ωB97M-V//r2SCAN+rVV10 with a CCSD(T) cluster correction run on H-terminated Si(111) with one H per top-layer Si atom, etch step (*Si)SiH2F + HF(g) → *SiH + SiH2F2(g) (HF breaking the last Si-Si back bond), A = 1.15 nm² per surface cell (remark: r2SCAN+rVV10 missed its lab check on barriers) finished: barrier height measured from the adsorbed state = 1.73 eV, E_TS − E_separated reactants = 1.44 eV, reverse reaction barrier with the products still adsorbed = 2.87 eV
ωB97M-V//r2SCAN+rVV10 run on silanol-terminated SiO2(101) in the α-cristobalite structure, α_OH = 4.9 OH/nm² (single silanols only), reaction O-H* + SiH2(NEt2)2 → O-SiH2(NEt2)* + HNEt2 (first ligand exchange), lateral cell area of 1.63 nm² (remark: r2SCAN+rVV10 missed its lab check on barriers) finished: ΔE‡ (from the adsorbed state) = 0.23 eV, E_TS − E(separated reactants) = -0.81 eV, reverse activation barrier measured from the adsorbed final state = 0.66 eV, overall kinetic barrier for reaction and desorption (largest cumulative climb between any state and a later one) = 0.45 eV